Calculations on Ag2InGaO4 [No. 164] with r2SCAN yield a splitting between the lowest and next conduction bands at the conduction band minimum of 1.85 eV, a smallest separation ΔE_min to the next band for near-edge hole states of 0.00 eV, an effective hole mass mh* along the direction of smallest mass of 1.63 m_e, a maximum eigenvalue of the hole effective-mass tensor of 2.77 m_e, a depth of the highest opposite-spin valence state below the valence band maximum of 0.00 eV and a splitting between the top two valence bands at the VBM of 0.44 eV.

Calculations on olivine-type calcium thiosilicate with r2SCAN yield a splitting between the lowest and next conduction bands at the conduction band minimum of 0.04 eV, a smallest separation ΔE_min to the next band for near-edge hole states of 0.00 eV, an effective hole mass mh* along the direction of smallest mass of 1.02 m_e, a maximum eigenvalue of the hole effective-mass tensor of 23.9 m_e, a depth of the highest opposite-spin valence state below the valence band maximum of 0.00 eV and a splitting between the top two valence bands at the VBM of 0.03 eV.

Calculations on CaSn(BO3)2 [R-3] with r2SCAN yield a splitting between the lowest and next conduction bands at the conduction band minimum of 2.82 eV, a smallest separation ΔE_min to the next band for near-edge hole states of 0.02 eV, an effective hole mass mh* along the direction of smallest mass of 2.47 m_e, a maximum eigenvalue of the hole effective-mass tensor of 9.25 m_e, a depth of the highest opposite-spin valence state below the valence band maximum of 0.00 eV and a splitting between the top two valence bands at the VBM of 0.32 eV.

With r²SCAN+rVV10, we obtain for tetragonal barium magnesium disilicate a splitting between the lowest and next conduction bands at the conduction band minimum of 1.04 eV, a smallest separation ΔE_min to the next band for near-edge hole states of 0.00 eV, an effective hole mass mh* along the direction of smallest mass of 4.56 m_e, a maximum eigenvalue of the hole effective-mass tensor of 18.09 m_e, a depth of the highest opposite-spin valence state below the valence band maximum of 0.00 eV and a splitting between the top two valence bands at the VBM of 0.01 eV.

Calculations on low-temperature Ag7PS6 argyrodite with r2SCAN yield a splitting between the lowest and next conduction bands at the conduction band minimum of 0.64 eV, a smallest separation ΔE_min to the next band for near-edge hole states of 0.00 eV, an effective hole mass mh* along the direction of smallest mass of 4.89 m_e, a maximum eigenvalue of the hole effective-mass tensor of 4.89 m_e, a depth of the highest opposite-spin valence state below the valence band maximum of 0.00 eV and a splitting between the top two valence bands at the VBM of 0.02 eV.

With r2SCAN, we obtain for MgZn2Te3 [No. 9] a splitting between the lowest and next conduction bands at the conduction band minimum of 0.49 eV, a smallest separation ΔE_min to the next band for near-edge hole states of 0.00 eV, an effective hole mass mh* along the direction of smallest mass of 0.52 m_e, a maximum eigenvalue of the hole effective-mass tensor of 0.73 m_e, a depth of the highest opposite-spin valence state below the valence band maximum of 0.00 eV and a splitting between the top two valence bands at the VBM of 0.01 eV.

With r²SCAN+rVV10, we obtain for RbLaW2O8 [C2/m] a splitting between the lowest and next conduction bands at the conduction band minimum of 0.19 eV, a smallest separation ΔE_min to the next band for near-edge hole states of 0.04 eV, an effective hole mass mh* along the direction of smallest mass of 2.59 m_e, a maximum eigenvalue of the hole effective-mass tensor of 23.67 m_e, a depth of the highest opposite-spin valence state below the valence band maximum of 0.00 eV and a splitting between the top two valence bands at the VBM of 0.20 eV.

With r2SCAN, we obtain for hafnium carbodiimide [No. 60] a splitting between the lowest and next conduction bands at the conduction band minimum of 0.45 eV, a smallest separation ΔE_min to the next band for near-edge hole states of 0.05 eV, an effective hole mass mh* along the direction of smallest mass of 0.67 m_e, a maximum eigenvalue of the hole effective-mass tensor of 6.85 m_e, a depth of the highest opposite-spin valence state below the valence band maximum of 0.00 eV and a splitting between the top two valence bands at the VBM of 0.30 eV.